First-principles data

Compound; System; Method; Remark; Minimum bond distance r_min(Al–Ni) [angstrom]; Largest bonded Al–Ni distance [angstrom]; d_Al-Al [angstrom]; Shortest surface–adsorbate Al–F distance [angstrom]; Distance from Al to its farthest bonded F neighbour in the adsorbate [angstrom]
bare NiAl(110) surface; "surface Al atom (bonded to 6 Ni and 2 Al, and to 2 F of the adsorbate; 0.3 Å above the adsorbate-free surface's top heavy atom) beside reacted F2 (split into 2 × F (on Al)), coverage = 1.08/nm2"; r²SCAN+rVV10; other products may be lower; 2.58; 2.66; 2.81; 1.86; 1.87